DFT results

At the DFT-LDA level, Na3PSe4 [Pmn2_1, No. 31] shows a theoretical smallest direct gap of 1.705 eV.
At the DFT (PBEsol) level, In4Pb [C2/m, No. 12] shows a density of states within about 0.4 eV of the Fermi level of 0.458 states/eV per atom and a highest zone-centre vibration of the computed cell of 110.8 cm⁻¹.
According to PET-OMAD-S (machine-learned potential), CdIn2SiAs3P [Cm, No. 8] has a formation energy of -0.16 eV/atom.
According to LAK, SnVS3Se [P3m1, No. 156] has a net magnetic moment of 0.17 μB/atom.
At the rMS-RPBEl level, Hf6PtAl2 [P-62m, No. 189] (-2% biaxial strain parallel to (11-20)) shows a volume of 19.6 Å³/atom.
At the DFT (PBEsol) level, TeSe3O12 [P2, No. 3] ([001], [010] shear strain component = +3%) shows a lowest optical phonon at the zone centre (negative if imaginary) of 63.68 cm⁻¹.
According to PET-OMat-S (machine-learned potential), ZnScInSSe3 [P1, No. 1] has a volume of 27.8 Å³/atom.
At the DFT (PBEsol) level, Zr2Pt2GeSn [R3m, No. 160] shows a hole mass (harmonic mean over directions) of 0.435 m_e, a shear modulus (Hill average) of 66.08 GPa, a Young's modulus (Hill average) of 173.2 GPa, an elastic constant C11 of 246.4 GPa and an elastic constant C12 of 108.9 GPa.
At the DFT (PBEsol) level, Rb2I2Br3Cl [R3m, No. 160] shows a hole mass (harmonic mean over directions) of 1.246 m_e, a shear modulus (Hill average) of 3.98 GPa, a Young's modulus (Hill average) of 10.59 GPa, a highest zone-centre vibration of the computed cell of 232.6 cm⁻¹, an energy of mixing from RbIBr2 and RbICl2 in the R-3m structure of 2.445 meV/atom and a Poisson's ratio (Hill average) of 0.332.
At the DFT (PBEsol) level, Pb2Zn2STe2Se [Pm, No. 6] shows a theoretical band gap of 0.40 eV.
At the PET-OMat-S (machine-learned potential) level, Ga3AlN2SbP [Cm, No. 8] shows a bulk modulus of 84 GPa.
According to r2SCAN meta-GGA, ZrNiSi2 [P4mm, No. 99] has a theoretical band gap of 0.00 eV.
According to HSE06 hybrid DFT, MgHf2Au3 [P4/mmm, No. 123] has a density of states within about 0.2 eV of the Fermi level of 0.622 states/eV per atom.
According to PET-OMat-S (machine-learned potential), YSc3In2N6 [P3m1, No. 156] (+3% biaxial strain parallel to (10-10)) (remark: without LO-TO splitting) has a highest zone-center phonon frequency of 577 cm-1.
According to DFT (PBEsol), hexagonal WSi2 [P6_222, No. 180] (+2% biaxial strain in (10-10), no Poisson relaxation) (remark: doubtful: the gap is so narrow that the bands may be crossed or inverted) has a theoretical smallest direct gap of 0.600 eV.
At the HSE06 hybrid DFT level, Cs3RbLi2P2 [Pm, No. 6] (-1.5% uniaxial deformation along [100]) shows a theoretical band gap of 1.61 eV.